First-principles data

* Al5PAs3Sb [Imm2, orthorhombic]: DFT-r2SCAN (remark: doubtful) mean electron effective mass 0.36 electron masses
* NaC2O2 [C2/m, monoclinic]: GW (G0W0@PBEsol) calculated smallest direct gap 5.106 eV
* TiMnAu4 [C2/m, monoclinic]: DFT-PBEsol volume 16.3 Å³ per atom
* In5NP4 [Imm2, orthorhombic]: PET-MAD-S 1.6 (machine-learned potential) volume 23.3 Å³ per atom
* Ag2LaSi2 [P4/mmm, tetragonal]: DFT-PBEsol formation energy -0.48 eV per atom
* Li2H4O2BrI [Pmm2, orthorhombic], uniaxial [001] strain of +0.5%: DFT-r2SCAN volume 14.3 Å³ per atom
* CaPdNiP2 [I-4m2]: DFT-HSE06 elastic constant C33 236.7 GPa, elastic constant C44 68.43 GPa, Poisson's ratio (Hill average) 0.293, longitudinal speed of sound in a polycrystal 6.015 km/s, transverse speed of sound in a polycrystal 3.255 km/s, elastic Debye temperature 434.9 K
* TaW3 [Immm, orthorhombic], under biaxial strain of +1% in the (001) plane: EAM (force field) lowest optical phonon at the zone centre (negative if imaginary) 117.5 cm⁻¹